{"formula": "Si(001)–Si₄O₅N₂ interface", "case": "Si atom (bonded to 3 Si at 2.37 to 2.45 Å; 3.2 Å from the defect's centre; 0.8 Å into the Si from the interface) at an O vacancy with added F (charge -1; 2.1 Å into the amorphous Si4O5N2 from the interface) in a stack", "xc": "HSE06 ΔSCF", "remark": "atoms' shifts narrowly missed their lab check; one small model of the interface; the frozen core made Si's shifts 12% too large in test molecules", "core-level Si 2p binding-energy shift (relative to the same atom without the defect) [eV]": -2.36}
{"formula": "La-doped HfO2/SiO2 on Si(001)", "case": "Si atom (bonded to 3 O at 1.56 to 1.66 Å and 1 F at 1.66 Å; bonded to the added F; 0.6 Å into the amorphous HfO2 from the SiO2/HfO2 interface nearest the channel's upper face) at an O vacancy with added F (charge +1; at the SiO2/HfO2 interface nearest the channel's upper face) in a stack", "xc": "PBEsol ΔSCF on HSE06 geometries", "remark": "atoms' shifts narrowly missed their lab check; one small model of the interface; a final state kept from drawing electrons into an empty level; the frozen core made Si's shifts 12% too large in test molecules; includes this model's interface dipole", "core-level Si 2p binding-energy shift (relative to the mean line inside the Si without the defect) [eV]": 3.93, "initial-state part of the Si 2p shift (relative to the mean line inside the Si without the defect) [eV]": 1.94, "final-state (screening) part of the Si 2p shift (relative to the mean line inside the Si without the defect) [eV]": 1.99}
{"formula": "nitrided SiO2 on 4H-SiC(11-20)", "case": "Si atom (bonded to 1 H at 1.80 Å and 4 C at 1.89 to 1.93 Å; bonded to the added H; 5.3 Å into the 4H-SiC from the interface) at interstitial H (charge -1; 6.8 Å into the 4H-SiC from the interface) in a stack", "xc": "HSE06 ΔSCF", "remark": "atoms' shifts narrowly missed their lab check; one small model of the interface; the frozen core made Si's shifts 12% too large in test molecules", "core-level Si 2p binding-energy shift (relative to the mean line inside the 4H-SiC without the defect) [eV]": -0.66}
{"formula": "orthorhombic Hf₀.₅Zr₀.₅O₂(100) film on an amorphous SiO₂ substrate", "case": "Si atom (bonded to 4 O at 1.58 to 1.69 Å; 6.6 Å from the defect's centre; 0.9 Å into the amorphous SiO2 from the interface) at an O vacancy with added H (charge +3; 1.4 Å into the amorphous SiO2 from the interface) in a stack", "xc": "r2SCAN ΔSCF on HSE06 geometries", "remark": "atoms' shifts narrowly missed their lab check; one small model of the interface; the alloy is an ordered stand-in; includes a wider rearrangement of the stack; atoms move off their sites; the passivant doesn't stay bonded at the defect; the frozen core made Si's shifts 12% too large in test molecules", "core-level Si 2p binding-energy shift (relative to the same atom without the defect) [eV]": 0.75}